DFT results

According to DFT (PBEsol), orthorhombic TiCrSi2 (Imm2) has an a-axis length of 2.955 angstrom, a cell length b of 7.769 angstrom, a unit-cell parameter c of 4.590 angstrom, a ρ of 4.917 g/cm3, a mean distance to the closest neighbouring atom of 2.473 angstrom and a minimum interatomic distance of 2.453 angstrom.
According to GFN1-xTB (tight binding), HfGeSi4N8 (R3m) has an isotropic aggregate VS of 4.902 km/s and a θD from the mean sound velocity of 758.1 K.
According to PET-OMAD-S+D3(BJ) (machine-learned potential), a 2D form of monoclinic Hf3ZrSe8 (P2/m) (number of layers: 1) has a cleavage energy of 0.7 J m-2.
At the DFT (PBEsol) level, the point defect P_{Si} (next to 1 Si and 3 Sn) in trigonal SnGe7Si4 (P3m1) (25% P-doped) shows a calculated electronic gap between occupied and empty levels of 0.000 eV.
According to DFT (LDA), the (010) surface plane of orthorhombic Nb2AsP (Imm2) (6.8 Å slab) has a WF of 4.9 eV.
At the HSE06@PBE level, a 2D form of monoclinic MoSSe (Cm) (3-layer slab) shows a calculated Eg^dir of 1.828 eV.
According to DFT (PBEsol), the neutral point defect V_{As} (next to 2 Al and 2 In) in orthorhombic InGaAlAs3 (Imm2) (30 atoms per supercell) (remark: doubtful: the moment doesn't fit the electron count, so bands are partly filled on this k-mesh) has a net magnetic moment of the simulation cell (spin only) of 0.625 μ_B and a maximum site-projected spin moment of 0.030 μ_B.
At the DFT (r2SCAN) level, a sheet of Ge4SSeTe2 (Pm) (1 layer) shows a calculated Eg^dir of 0.908 eV.